| compound | system | theory | remark | solute contribution to the specific grain boundary resistance [fΩ m²] | ASR (area-specific resistance) [fΩ m²] | average reflection probability R [%] | area-normalized Landauer conductance [×10¹⁵ S/m²] |
|---|---|---|---|---|---|---|---|
| Al at the Σ11 (332)[1-10] symmetric tilt grain boundary in fcc Cu | substituting for Cu, 3.34 solute atoms per nm² | LAK + Landauer transport | the same calculation in r2SCAN missed its lab check on pure metals' clean boundaries; may not be converged | 0.038 | 0.224 | 20.1 | 0.8956 |
| Ti at the (11-22)[1-100] symmetric tilt grain boundary in hcp Ru | substituting for Ru, 1.06 solute atoms per nm² | r2SCAN + Landauer transport | this method missed its lab check on pure metals' clean boundaries; may not be converged | 0.069 | 0.461 | 43.7 | 0.9467 |
| silicon at the Σ5 [001](310) symmetrical tilt grain boundary in fcc rhodium | substituting for Rh, 1.09 solute atoms per nm² | LAK + Landauer transport | the same calculation in r2SCAN missed its lab check on pure metals' clean boundaries; may not be converged | 0.018 | 0.521 | 55.4 | 1.063 |
| Cu at the Σ19 (116)[1-10] symmetric tilt grain boundary in bcc Mo | substituting for Mo, 1.63 solute atoms per nm² | LAK + Landauer transport | the same calculation in r2SCAN missed its lab check on pure metals' clean boundaries; may not be converged | -0.064 | 0.833 | 49.8 | 0.5977 |
| Zn substituting for Al at the Σ3 (112)[1-10] symmetric tilt grain boundary in CsCl-type NiAl | 1.24 solute atoms per nm² | r2SCAN + Landauer transport | this method missed its lab check on pure metals' clean boundaries; may not be converged | 0.003 | 0.294 | 23.5 | 0.8007 |
| interstitially N-doped Σ9 (221)[1-10] STGB in RuAl (structure type CsCl) | 3.75 solute atoms per nm² | LAK + Landauer transport | the same calculation in r2SCAN missed its lab check on pure metals' clean boundaries; may not be converged | 0.486 | 1.39 | 65.6 | 0.4733 |